Calculated properties

| Compound | Space group | Method | Result |
|---|---|---|---|
| HfNi4Au | F-43m | PET-OMat-S (machine-learned potential) | volume per atom 13.1 Å3/atom |
| Pd2PtSe6 | #148 | rev-vdW-DF2 | electronic DOS in a window of about ±0.4 eV centered on the Fermi energy 0.374 states/eV per atom |
| In3GaAlN5 | #160 | DFT (r2SCAN) | harmonic mean of the directional hole effective masses 0.237 m0 |
| Sc6CuP2 | #189 | hybrid DFT (HSE06) | compression modulus 88 GPa |